compound & space group & case & method & remark & result \\
\hline
cubic Ca$_{4}$Te$_{3}$O & Pm$\bar{3}$m, No. 221 & - & GGA-PBEsol & - & calculated bandgap 1.33 eV \\
monoclinic Mn$_{2}$Fe$_{2}$PdPt & P2/m, No. 10 & on the lattice of Mn2Fe2PdNi & PBEsol+SOC & - & calculated bandgap 0.00 eV \\
orthorhombic Sc$_{3}$Sb$_{2}$Se & Immm, No. 71 & - & HSE & - & Debye temperature from elastic wave velocities 340.7 K \\
Sn2Pb3S2Te3 & Cm & - & GGA-PBEsol & - & Voigt–Reuss–Hill shear modulus 29.12 GPa; Young's modulus E in the Hill approximation 73.20 GPa; ν (Hill average) 0.257; aggregate compressional wave velocity V$_{P}$ 3.461 km s⁻¹; polycrystalline transverse sound velocity 1.979 km s⁻¹; Debye temperature from elastic wave velocities 212.7 K \\
Mg2Cd3S4Se & Imm2 & +0.75% biaxial strain in the (001) plane & HSEsol & - & calculated bandgap 2.50 eV \\
BSiPN4 & R3 & +3% biaxial strain in the (10-10) plane & GGA-PBEsol & - & calculated minimum direct band gap 4.279 eV \\
monoclinic ordered In$_{1.5}$Ga$_{0.5}$NAs & Cm, No. 8 & - & HSE12s & - & atomic volume 19.6 Å³ per atom \\
Mg2LaZn2 & I4/mmm & - & r²SCAN & - & unit cell dimension a 4.371 Å; length of lattice vector c 12.02 Å; D$_{calc}$ 4.602 g/cm^3; mean nearest-neighbour distance 2.787 Å; shortest center-to-vertex distance in the Mg coordination polyhedron 2.805 Å; longest Mg bond length in the first coordination shell 3.091 Å \\
KBeAs & P-6m2 & - & HLE16 & - & mean clamped-ion dielectric constant 5.547; polarization-averaged long-wavelength refractive index 2.355 \\
tetragonal HgMnPd & P4/nmm, No. 129 & - & optB88-vdW & not the ground state & total magnetic moment per atom 1.02 μB/atom \\
rhombohedral ordered MgS$_{0.5}$Se$_{0.5}$ & R$\bar{3}$m, No. 166 & -2% biaxial strain in the (0001) plane & BEEF-vdW & - & ΔE vs. the undeformed cell 7.575 meV atom⁻¹; half-trace of the in-plane stress tensor (compression negative) -3.198 GPa \\
tetragonal ordered Pt$_{2}$Ge$_{0.5}$Si$_{0.5}$ & P4/mmm, No. 123 & - & r²SCAN & - & bulk modulus B 209 GPa \\
hexagonal ordered Ta$_{0.5}$Nb$_{0.5}$Te & P$\bar{6}$2m, No. 189 & - & OFR2 & - & atomic volume 21.2 Å³ per atom \\
orthorhombic In$_{4}$As$_{3}$Bi & Amm2, No. 38 & - & GGA-PBEsol & - & softest optical mode frequency at q = 0 (negative if unstable) 20.71 cm⁻¹ \\
monoclinic B$_{4}$N$_{3}$P & Pm, No. 6 & - & GGA-PBEsol & - & aggregate compressional wave velocity V$_{P}$ 13.84 km s⁻¹; polycrystalline transverse sound velocity 8.890 km s⁻¹; Debye temperature from elastic wave velocities 1501 K \\
trigonal ordered W$_{0.5}$Mo$_{0.5}$S$_{1.5}$Te$_{0.5}$ & P3m1, No. 156 & - & HSE06+D3(BJ) & - & calculated minimum direct band gap 1.234 eV \\